* C14 Ni$_{3}$Nb$_{2}$Si, neutral vacancy on the niobium sublattice, relative to the pure elements, supercell of 36 atoms: MACE-MPA-0 (machine-learned potential) formation enthalpy 2.23 eV
* SnInAu$_{2}$Ba, (100)-cut slab, around 9 Å in thickness: DFT-LDA E$_{vac}$ − E$_{F}$ 3.71 eV